In experiments on undoped ZnTa2O6 (Pbcn), the band gap is 4.36 eV. Calculations on a Nb_Zn center in tetragonal ZnTa2O6 (P42/mnm, No. 136) (sublattice concentration 1/4) with r²SCANh (remark: doubtful: the moment doesn't fit the electron count, so bands are partly filled on this k-mesh) yield a theoretical max. energy gap near E_F of 2.700 eV, a theoretical gap between the highest occupied and lowest unoccupied levels of 0.000 eV, a total spin moment m_s of the cell of 2.75 Bohr magnetons and a max. atomic spin moment m_s of 1.243 Bohr magnetons.

Calculations on a Ga_Al center (8-fold site) in orthorhombic Y3Ru2Al9 (Immm, No. 71) (sublattice concentration 1/18) with DFT (PBEsol) yield a density of states within about 0.4 eV of the Fermi energy of 0.410 states/eV per atom.

With TM, we obtain for orthorhombic Au4MgIn7 (Amm2, No. 38) (intermediate pair configuration) (remark: doubtful: it includes the strain energy of another functional's geometry) a binding energy E_b of the defect pair (negative for attraction) of 0.039 eV.

Calculations on tetragonal WRh3Al2 (P4/mmm, No. 123) with DFT (PBEsol) yield a density of states within about 0.4 eV of the Fermi energy of 0.387 states/eV per atom, a Hill shear modulus of 137.6 GPa, an isotropic Young's modulus in the Voigt–Reuss–Hill (VRH) scheme of 348.1 GPa, a C11 of 453.8 GPa, a C12 of 122.7 GPa and a C13 of 178.3 GPa.

With PET-OMat-S (machine-learned potential), we obtain for the (100) facet of tetragonal GdCr2Si2 (I4/mmm, No. 139) (d_slab = 3.8 Å) a specific surface energy of 2.2 J/m².

Calculations on orthorhombic ordered HfAl0.5Ga2.5 (Cmmm, No. 65) with DFT (r2SCAN) yield a density of states within about 0.4 eV of the Fermi energy of 0.283 states/eV per atom and a ΔE_mix vs. I4/mmm HfGa3 and I4/mmm HfAl3 of 24.25 meV/atom.

With DFT (PBEsol), we obtain for trigonal BaOsFeO6 (P312, No. 149) (remark: doubtful) a density of states within about 0.4 eV of the Fermi energy of 0.488 states/eV per atom and a max. atomic spin moment m_s of 1.262 Bohr magnetons.

With hybrid DFT (HSE06), we obtain for the (001) surface of Ca2Ir2Al3 (C2/m) (12.8 Å film) a theoretical E_gap of 0.0 eV.

Calculations on orthorhombic Hf3ZnP (Cmcm, No. 63) with PET-OMAD-S (machine-learned potential) yield a cell volume per atom of 19 Å³/atom.

Calculations on Au substituting for Pt in Y4PtIn3 (P4/mmm) (1 in 4) with DFT (PBEsol) yield a density of states within about 0.4 eV of the Fermi energy of 0.627 states/eV per atom.

Calculations on the (11-20) facet of hexagonal IrCo2Ni (P-6m2, No. 187) (d_slab = 5.2 Å) with DFT (LDA) yield a total magnetic moment per atom of 1.2 μ_B/atom.

With DFT (r2SCAN), we obtain for a neutral Al-on-Ge antisite in Y3CuAl3Ge2 (P31m) (27-atom cell) a mean radial displacement of the defect's first coordination shell (positive outward) of 0.001 Å and a largest host-atom relaxation distance of 0.044 Å.

With DFT (r2SCAN), we obtain for the (10-10) facet of hexagonal Mn3Ni (P63/mmc, No. 194) (d_slab = 4.3 Å) an avg. NN distance r_NN of 2.324 Å, a film thickness t from the outermost nuclear positions of 2.700 Å and a min. internuclear distance of 2.288 Å.

Calculations on the (100) surface of Hf2Ni2Sn (P42/mnm) (14.0 Å film) with DFT (r2SCAN) yield a specific surface energy of 2.0 J/m².

With SevenNet-l3i5 (machine-learned potential), we obtain for Pb substituting for In in InAl5Sb6 (P3m1) (1 in 4) an energy of substitution of 0.4 eV.

Calculations on the (11-20) facet of rhombohedral ordered AlP0.4Sb0.6 (R3m, No. 160) (d_slab = 6.2 Å) with DFT (r2SCAN) yield a specific surface energy of 0.7 J/m².

Calculations on monoclinic CuAlTe2 (Pm, No. 6) with HSE06+D3 (remark: doubtful) yield a cell volume per atom of 27 Å³/atom.

Experimentally, bulk AuAl2 (Fm-3m) has a band gap of 0 eV (a metal, no gap). Calculations on the (311) facet of purple gold (AuAl2) (d_slab = 9.1 Å) with hybrid DFT (HSE06) yield a theoretical E_gap of 0.0 eV.

With DFT (r2SCAN), we obtain for monoclinic Ni2Pd2Au3In2 (Cm, No. 8) a cell volume per atom of 16 Å³/atom.

With optPBE-vdW, we obtain for Pt substituting for Cu in Cu2B2S3Se (C2) (1 in 8) (remark: doubtful: it includes the strain energy of another functional's geometry) an energy of substitution of 1.5 eV.

Calculations on W2Ru5Ir (I4/mmm) with AM05 yield a density of states within about 0.4 eV of the Fermi energy of 0.786 states/eV per atom.

Calculations on In2Al3Sb5 (I-4m2) with hybrid DFT (HSE06) yield a theoretical max. energy gap near E_F of 1.371 eV and a theoretical gap between the highest occupied and lowest unoccupied levels of 1.371 eV.

Calculations on orthorhombic Fe5Co6Ga (Immm, No. 71) with DFT (r2SCAN) yield a total magnetic moment per atom of 2.1 μ_B/atom.

Calculations on a F_O center (site 2 of 3) in rhombohedral EuAl3B4O12 (R32, No. 155) (sublattice concentration 1/24) with hybrid DFT (HSE06) yield a total spin moment m_s of the cell of 13 Bohr magnetons.